First-principles data

- tetragonal Al5 Mn4 Ni1 (space group P4/mmm), (100)-plane biaxial strain: +2%: PBEsol volume per atom 12.8 Å³ per atom